First-principles data

- Mg₂ZnAl (P4mm): PET-OMat-S (machine-learned potential) lowest q = 0 optical phonon frequency ν_opt (minus sign if imaginary) 105.1 cm⁻¹
- Zn₅S₂Se₂Te (R3m): DFT-r2SCAN calculated band gap 0.0 eV
- In₂GaTe₂S (P4mm), under 2 GPa pressure: r²SCAN+D3(BJ) cell length a 3.637 Å, lattice parameter c 12.20 Å, ρ 6.040 g/cm^3, average nearest-neighbor distance ⟨dNN⟩ 2.815 Å, shortest center-to-vertex distance in the Te coordination polyhedron 2.797 Å, longest Te–X distance (X = first-shell neighbor) 3.055 Å
- Mn₄P₃ (C2/m), under 6 GPa pressure: DFT-HSE06 magnetization M 1.6 μB/atom
- ScFeC2 (Amm2), +0.8% biaxial strain in the (001) plane: DFT-HSE06 average DOS within approximately ±0.2 eV of the Fermi level 0.261 states/eV per atom, near-EF spin polarization -44.84 %, maximum atom-resolved spin moment 2.085 Bohr magnetons
- B₂AsBi (R3m), in the unit cell of B₂AsSb: DFT-r2SCAN C33 318.6 GPa, C44 85.33 GPa, Poisson's ratio (Voigt–Reuss–Hill average) 0.217, polycrystalline longitudinal sound velocity 5.801 km s⁻¹, polycrystalline shear wave velocity 3.488 km s⁻¹, Debye temperature from elastic wave velocities 456.7 K
- MgIrRuFeC (Pmmm): DFT-r2SCAN (remark: not the ground state) calculated band gap 0.0 eV
- Pd₃Au₂Ga₂ (C2/m): DFT-PBEsol (remark: without LO-TO splitting) ω_max(Γ) 216 cm⁻¹
- Ta₂GaC (R3̄m): DFT-HSE06 average DOS within approximately ±0.2 eV of the Fermi level 0.382 states/eV per atom, mean Fermi velocity ⟨vF⟩ 5.980 10⁵ m/s, modulus of rigidity (Hill average) 61.49 GPa, aggregate Young's modulus Y (VRH) 166.5 GPa, C11 347.9 GPa, C12 114.4 GPa
- double perovskite strontium aluminum niobate, under biaxial strain of +2.25% in the (111) plane: r²SCAN+rVV10 (remark: doubtful: the result may have an error that comes from the set-up or the analysis) harmonic average of the effective mass of holes over crystal directions 1.244 m₀
- Cu₂ZnGeTe₄ (Ama2): DFT-HSE06 average DOS within approximately ±0.4 eV of the Fermi level 0.230 states/eV per atom
- LaYIr₂Zn (Pmmn), under 3 GPa pressure: DFT-r2SCAN average DOS within approximately ±0.4 eV of the Fermi level 0.520 states/eV per atom
- Fe7Mn (Pmmm): OFR2 average DOS within approximately ±0.2 eV of the Fermi level 1.216 states/eV per atom, near-EF spin polarization 19.77 %, maximum atom-resolved spin moment 2.442 Bohr magnetons
- CrAsSiO (Pmmn), uudd state: DFT-PBEsol average nearest-neighbor distance ⟨dNN⟩ 2.247 Å
- Mn₂Se₃ (P2₁/m): DFT-r2SCAN formation energy from the elements -0.8 eV/atom
- MgPtNiIn (F-43m), at 6 GPa: DFT-HSE06 calculated band gap 0.0 eV
- InGa6As7 (R3m): r²SCAN-L calculated minimum direct energy gap 0.295 eV
- KSrP (P4/nmm): DFT-r2SCAN formation energy from the elements -0.9 eV/atom
- LaPd₄Zn (Cmmm): SevenNet-0 (machine-learned potential) incompressibility 116 GPa
- MoRuCo (P6₃/mmc), uniaxial strain ∥ [11̄00]: +2.25%: vdW-DF2 volume 14 A^3/atom
- TiTaGe2Si2 (F222): DFT (LDA) average DOS within approximately ±0.2 eV of the Fermi level 0.282 states/eV per atom
- Lu2CCl2 (R-3m): r²SCAN+D3(BJ) volume 20 A^3/atom
- BaSb₂Nb₂O₉ (I4/mmm): r²SCAN+D3(BJ) lowest photon energy hν with α ≥ 10 μm⁻¹ 3.444 eV, reflectance R at λ = 589 nm 21.19 %, n(589 nm) 2.706, extinction coefficient k at 589 nm 0.001, n(193 nm) 1.808, extinction coefficient k at 193 nm 1.885
- CuAgCdGeSe₂Te₂ (P1), +2% [010] uniaxial strain, lateral dimensions fixed: DFT-HSE06 calculated band gap 0.6 eV